Within r²SCAN, the B$_\text{i}$ defect in Zr$_5$Sc$_3$N$_8$ in R$\bar{3}$m (remark: with one N atom pushed out of its site) is found to have a binding energy of a single interstitial B atom of -4.05 eV and a V(host + one B atom) − V(host) of 14.1 Å^3.